Simulation summary

## the reaction HCN* → CN* + H* on Pt(111)
rev-vdW-DF2 results
remark: this method missed its lab check
activation energy (E_a) relative to the adsorbed reactant state: 0.97 eV
energy of the activated complex relative to the reactant in the gas phase: -0.15 eV

## elementary step NbCl5* → NbCl4* + Cl* on NbSi2(10-12) (Si termination) with CH3 pre-adsorbed at 6.5 per nm², 1.53 nm² cell
RPBE//rev-vdW-DF2 results
remark: the surface itself rearranges; includes a transfer of charge that depends on the cell, and is probably overstated; the layer rearranges into a higher form than its reference, and a lower one may exist; may include a further rebuilding of the surface; getting through the layer probably has a higher barrier
activation energy (E_a) relative to the adsorbed reactant state: 3.14 eV

## decomposition of CH3CH2OH* to CH3CH2O* + H* over Mo(110) in the presence of coadsorbed cyclopentadienyl (Cp) at 2.3 nm⁻², 1.75 nm² cell
optB88-vdW//rev-vdW-DF2 results
remark: the same calculation in rev-vdW-DF2 missed its lab check on clean surfaces' barriers
activation energy (E_a) relative to the adsorbed reactant state: 0.35 eV
reverse reaction barrier with respect to separately adsorbed products: 1.93 eV

## elementary step CH3N(CH3)CH(O)CHN(CH3)CH3* + * → CH3N(CH2)CHCH(O)N(CH3)CH3* + H* on Co(0001)
r2SCAN+rVV10//rev-vdW-DF2 results
remark: the same calculation in rev-vdW-DF2 missed its lab check
activation energy (E_a) relative to the adsorbed reactant state: 1.04 eV

## elementary step SiHCl3* → SiCl3* + H* on Mo3Si(110) (Si termination) with PF3 pre-adsorbed at 3.7 per nm², 1.35 nm² cell
RPBE//rev-vdW-DF2 results
remark: the reactant is unbound in this method, so this means little
activation energy (E_a) relative to the adsorbed reactant state: 0.85 eV

## the reaction CH3OH* → CH3O* + H* on Ru(0001) precovered with 1.9 chd per nm², 1.59 nm² cell, chd: 1,3-cyclohexadiene
r2SCAN+rVV10//rev-vdW-DF2 results
remark: the same calculation in rev-vdW-DF2 missed its lab check on clean surfaces' barriers
activation energy (E_a) relative to the adsorbed reactant state: 0.61 eV
reverse reaction barrier with respect to separately adsorbed products: 1.39 eV

## the reaction cyclo[CCCHCHCH]* → CCHCHCHC* on Rh(100)
optB88-vdW//rev-vdW-DF2 results
remark: the same calculation in rev-vdW-DF2 missed its lab check
activation energy (E_a) relative to the adsorbed reactant state: 0.83 eV

## dissociation of adsorbed HCO into adsorbed CH and O on Al(CH3)-precovered Al/Co-terminated CoAl(110) (3.3 Al(CH3)/nm²), 0.91 nm² cell
optB88-vdW//rev-vdW-DF2 results
remark: the same calculation in rev-vdW-DF2 missed its lab check on clean surfaces' barriers; the program warned about an electronic state
activation energy (E_a) relative to the adsorbed reactant state: 0.49 eV
reverse reaction barrier with respect to separately adsorbed products: 1.32 eV
coverage-induced shift of the transition-state energy from its clean-surface value, both relative to the gas phase: 0.02 eV

## the reaction tmm* → CH2C(CH)CH2* + H* on Al-terminated NiAl(100), tmm: trimethylenemethane
RPBE//rev-vdW-DF2 results
activation energy (E_a) relative to the adsorbed reactant state: 1.65 eV

## reaction HfCp2(NH)Cl2* → Hf(HCl)Cp2NCl* on Hf/N-terminated HfN(100)
r2SCAN+rVV10//rev-vdW-DF2 results
remark: the same calculation in rev-vdW-DF2 missed its lab check; the path's real top is probably higher; probably too high; only an estimate, as no saddle converged
activation energy (E_a) relative to the adsorbed reactant state: 3.34 eV

## reaction Co(tmeda)Cl2* → Co(CH3N(CH2)CH2CH2N(CH3)CH3)Cl2* + H* on Si-terminated CoSi2(111) precovered with 8.1 H per nm², 1.49 nm² cell, tmeda: tetramethylethylenediamine
RPBE//rev-vdW-DF2 results
remark: an adsorbed state may be short-lived; it may split as it lands; the layer has a lower arrangement that the search missed; the barrier may be far too high, as the path may not begin at the reactant's lowest pose
activation energy (E_a) relative to the adsorbed reactant state: 2.34 eV

## I elimination, SiIN(C(CH3)(NCH3))(CH3)* → SiN(C(CH3)(NCH3))(CH3)* + I*, on Ni/Si-terminated NiSi(010) (b < a < c axis convention)
optB88-vdW//rev-vdW-DF2 results
remark: the same calculation in rev-vdW-DF2 missed its lab check
activation energy (E_a) relative to the adsorbed reactant state: 0.10 eV

## elementary step CH2C(C)CC* → CHC(C)CC* + H* at the Al/Ru-terminated (110) surface of RuAl
r2SCAN+rVV10//rev-vdW-DF2 results
remark: the same calculation in rev-vdW-DF2 missed its lab check; the slab's lower magnetic state isn't used
activation energy (E_a) relative to the adsorbed reactant state: 1.07 eV

## decomposition step of surface-bound cyclic CH2CH2CH2CH2CH2CH2 to cyclic CH2CH2CH2CH2CH2CH plus adsorbed H on Si/Ti-terminated Ti5Si3(0001)
r2SCAN+rVV10//rev-vdW-DF2 results
remark: the same calculation in rev-vdW-DF2 missed its lab check; run without spin, with rev-vdW-DF2's change with spin added; the program warned about an electronic state
activation energy (E_a) relative to the adsorbed reactant state: 0.40 eV
energy of the activated complex relative to the reactant in the gas phase: -0.32 eV

## the reaction Ti(C6H6)2* → Ti(cyclo[CCHCHCHCHCH])(C6H6)* + H* on Si-terminated C54-TiSi2(111) precovered with 3.9 N(CH3)2 per nm², 1.82 nm² cell
rev-vdW-DF2 results
remark: this method missed its lab check on clean surfaces' barriers; the surface itself rearranges; the layer rearranges into a higher form than its reference, and a lower one may exist; the search may have missed a lower arrangement of the layer
activation energy (E_a) relative to the adsorbed reactant state: 1.82 eV
energy of the activated complex relative to the reactant in the gas phase: 1.29 eV

## reaction Ir(MeCp)(chd)* → Ir(chd)* + (MeCp)* on Ir(211), chd: 1,3-cyclohexadiene
rev-vdW-DF2 results
remark: this method missed its lab check; an adsorbate's ring lies on the surface, and has nearly left its metal
activation energy (E_a) relative to the adsorbed reactant state: 0.85 eV

## reaction Cu(iPr-amd)* → Cu* + iPr-amd* on Al/Cu-terminated θ-CuAl2(101), iPr-amd: N,N'-diisopropylacetamidinate
RPBE//rev-vdW-DF2 results
remark: the saddle has no imaginary mode on a rigid slab
activation energy (E_a) relative to the adsorbed reactant state: 0.43 eV
energy of the activated complex relative to the reactant in the gas phase: -2.23 eV

## SiCl4* → SiCl3* + Cl* on Si-terminated tetragonal MoSi2(112) with 8.1 Cl/nm² preadsorbed, 1.24 nm² cell
optB88-vdW//rev-vdW-DF2 results
remark: the same calculation in rev-vdW-DF2 missed its lab check on clean surfaces' barriers; the surface itself rearranges; the layer has a lower arrangement that the search missed; the saddle has no imaginary mode on a rigid slab; the layer rearranges into a higher form than its reference, and a lower one may exist; may include a further rebuilding of the surface; the saddle is mainly another motion than the bond's breaking
activation energy (E_a) relative to the adsorbed reactant state: 2.50 eV

## surface step CH3C(CH3)NCCH2* → CH3CCH3* + CH2CN* on aluminum/copper-terminated η2-CuAl(001), cell axes b < c < a
RPBE//rev-vdW-DF2 results
activation energy (E_a) relative to the adsorbed reactant state: 1.21 eV

## TaN(10-11) surface reaction TaH3* → TaH2* + H* (ε phase, N-terminated slab)
rev-vdW-DF2 results
remark: this method missed its lab check
activation energy (E_a) relative to the adsorbed reactant state: 0.56 eV

## reaction CH4* → CH3* + H* on Al-terminated Al3Ta(110) precovered with 8.6 CH3 per nm², 1.4 nm² cell
rev-vdW-DF2 results
remark: this method missed its lab check on clean surfaces' barriers; the layer has a lower arrangement that the search missed; the layer rearranges into a higher form than its reference, and a lower one may exist
activation energy (E_a) relative to the adsorbed reactant state: 2.46 eV
energy of the activated complex relative to the reactant in the gas phase: 2.32 eV
coverage-induced shift of the transition-state energy from its clean-surface value, both relative to the gas phase: 0.78 eV

## the reaction H2* → 2 H* on Ni-terminated δ-Ni2Si(100) (axes b < a < c) precovered with 11.5 H per nm², 1.05 nm² cell
RPBE//rev-vdW-DF2 results
activation energy (E_a) relative to the adsorbed reactant state: 0.64 eV
reverse reaction barrier with respect to separately adsorbed products: 0.13 eV
energy of the activated complex relative to the reactant in the gas phase: 0.60 eV
coverage-induced shift of the transition-state energy from its clean-surface value, both relative to the gas phase: 0.50 eV

## reaction ScCp2Cl* → ScCpCl* + (Cp)* on Al/Sc-terminated Al3Sc(111) precovered with 15.3 Al per nm², 2.03 nm² cell
r2SCAN+rVV10//rev-vdW-DF2 results
remark: the same calculation in rev-vdW-DF2 missed its lab check on clean surfaces' barriers; the surface itself rearranges; the layer rearranges into a higher form than its reference, and a lower one may exist; only an estimate, as no saddle converged; DFT didn't follow the whole path
activation energy (E_a) relative to the adsorbed reactant state: 1.18 eV
energy of the activated complex relative to the reactant in the gas phase: -0.38 eV

## Mo(NH3)I2(ad) → Mo(NH2)I2(ad) + H(ad) on β-Mo2N(001) (Mo/N-terminated)
RPBE//rev-vdW-DF2 results
remark: the barrier may be too low, as DFT didn't follow the whole path
activation energy (E_a) relative to the adsorbed reactant state: 1.21 eV